When a free-standing (001) slab of polar orthorhombic (Pca21) ZrO$_{2}$ with 6 cation layers (polar axis c, 1×2 cell, with 2 × (OH⁻ added on the positive face and H⁺ added on the negative face), doped with 2 Nd for Zr and 1 O vacancy per 53 Å² cell, dopants in the outermost cation layer at the polarization's negative face) is calculated with one-shot HSE06 on r2SCAN+rVV10 orbitals and geometries (remark: not checked against measurements), the solution energy (taking up hexagonal Nd2O3 and giving off monoclinic ZrO2) is -0.553 eV per Nd.

When a free-standing (100) slab of polar orthorhombic (Pca21) HfO$_{2}$ with 6 cation layers (polar axis c, 1×2 cell, bare, doped with 2 Nd for Hf and 1 O vacancy per 51 Å² cell, dopants in the outermost cation layer) is calculated with PBEsol on r2SCAN+rVV10 geometries (remark: not checked against measurements; the doped film is only metastable; includes a lasting rearrangement of the host), the solution energy (taking up hexagonal Nd2O3 and giving off monoclinic HfO2) is -0.234 eV per Nd and the change on doping in the vacuum-level step (face near the dopants minus far face) is -0.97 eV.